First-principles data

Task: estimate the HSE06 result for monoclinic (P21/c) Hf0.75Zr0.25O2 with Sc on 12.5% of the cation sites and compensating vacancies on 3.12% of the O sites (stress-free, one quasi-random Hf21Zr7Sc4O62 cell) (remark: not checked against measurements).
Answer: computed bandgap (counting any defect levels) 5.14 eV

Q: What does HSE06 on r2SCAN+rVV10 geometries give for cation-codoped polar orthorhombic HfO2 containing Y (6.25% of cation sites) and V (6.25% of cation sites) (stress-free, single Hf28Y2V2O64 special quasirandom structure, collective polarization reversal through the Pbcm intermediate with oxygen crossing the cation planes)?
A: The computed bandgap (at the transition state) is 3.15 eV.

Task: estimate the HSE06 on r2SCAN+rVV10 geometries result for wurtzite Al0.75Sc0.25N doped with Zr (6.25% of cation sites), charge-compensated by cation vacancies (2.08% of cation sites) (Al32Sc12Zr3N48 SQS (one configuration), (0001) film strained biaxially by -1%, homogeneous +P to -P or reverse switching through the layered hexagonal structure).
Answer: computed bandgap (at the transition state) 2.69 eV

Task: estimate the HSE06 on r2SCAN+rVV10 geometries result for Sr/Zr co-substituted wurtzite GaN with cation-site fractions of 12.5% Sr and 12.5% Zr (zero stress, single Ga36Sr6Zr6N48 SQS, lowest-energy unconstrained switching path found, 48 f.u. reversed).
Answer: computed bandgap (at the transition state) 2.14 eV

Task: estimate the HSE06 on r2SCAN+rVV10 geometries result for zinc blende GaN with Sr on 16.7% of the cation sites and Sn on 16.7% of the cation sites (stress-free, one quasi-random Ga32Sr8Sn8N48 cell) (remark: this method missed its lab check).
Answer: computed bandgap (counting any defect levels) 1.37 eV

Q: What does LDA give for rs-AlN with 12.5 cation% Mg and 4.17 cation% W (fully relaxed, single Al40Mg6W2N48 SQS) (remark: the same calculation in HSE06 missed its lab check)?
A: The computed bandgap (counting any defect levels) is 0.97 eV.

Task: estimate the HSE06 on r2SCAN+rVV10 geometries result for perovskite-type BaZrO3 co-doped on the Zr sublattice with 1 Sc and 1 Nb per 8 formula units (lowest-energy config. found, stress = 0, SG C2/m) (remark: not checked against measurements; its symmetry isn't settled).
Answer: computed bandgap 4.00 eV

Task: estimate the HSE06 on r2SCAN+rVV10 geometries result for BaTiO3 (perovskite, 8 f.u. cell, 1 Zn in place of Ti, 2 La in place of Ba) (stress-free Cm structure, most stable atomic arrangement found) (remark: not checked against measurements).
Answer: computed bandgap 3.52 eV

Q: What does HSE06 on r2SCAN+rVV10 geometries give for wurtzite GaN with Ca on 8.33% of the cation sites and Sn on 8.33% of the cation sites (stress-free, one quasi-random Ga40Ca4Sn4N48 cell) (remark: this method missed its lab check)?
A: The computed bandgap (counting any defect levels) is 2.42 eV.

Q: What does HSE06 on r2SCAN+rVV10 geometries give for Be/Sn co-substituted wurtzite AlN with cation-site fractions of 25% Be and 25% Sn (fully relaxed, single Al24Be12Sn12N48 SQS) (remark: this method missed its lab check)?
A: The computed bandgap (counting any defect levels) is 2.87 eV.

Task: estimate the HSE06 on r2SCAN+rVV10 geometries result for antipolar orthorhombic (Pbca) HfO2 with Al on 12.5% of the cation sites and compensating vacancies on 3.12% of the O sites (clamped to the polar phase's (001) plane at +2% biaxial strain, in its own lowest orientation, one quasi-random Hf28Al4O62 cell) (remark: not checked against measurements).
Answer: computed bandgap (counting any defect levels) 5.44 eV

Task: estimate the PBEsol result for wz-ZnS with a cation-site Mg concentration of 16.7% (fully relaxed, single Zn40Mg8S48 SQS) (remark: the same calculation in HSE06 missed its lab check).
Answer: computed bandgap (counting any defect levels) 2.31 eV